{"formula": "Ga2BP3", "sg": "Imm2, #44", "case": "external pressure of 5 GPa", "xc": "r2SCAN meta-GGA", "lattice constant a [Å]": 3.549, "lattice constant b [Å]": 10.74, "lattice constant c [Å]": 5.142, "density [g/cm³]": 4.120, "mean distance to the nearest neighbour [Å]": 2.085, "shortest distance from B to its first shell of neighbours [Å]": 1.955}
{"formula": "LaLuF6", "sg": "P2/m", "case": "+1.6% uniaxial strain along [010]", "xc": "DFT (PBE)", "lattice constant a [Å]": 4.482, "lattice constant b [Å]": 4.115, "lattice constant c [Å]": 6.969, "density [g/cm³]": 5.529, "mean distance to the nearest neighbour [Å]": 2.270, "shortest distance from La to its first shell of neighbours [Å]": 2.241}
{"formula": "Co3Pd", "sg": "R-3m, #166", "xc": "PET-OMat-S (machine-learned potential)", "elastic constant C44 [GPa]": 73.89, "Poisson's ratio (Hill average)": 0.294, "longitudinal speed of sound in a polycrystal [km/s]": 5.593, "transverse speed of sound in a polycrystal [km/s]": 3.020, "elastic Debye temperature [K]": 436.3}
{"formula": "SnTiPb2O6", "sg": "Amm2, #38", "xc": "DFT (PBEsol)", "remark": "doubtful: the cell's symmetry or starting geometry may have kept it from a lower structure", "mean electron effective mass [m_e]": 0.36}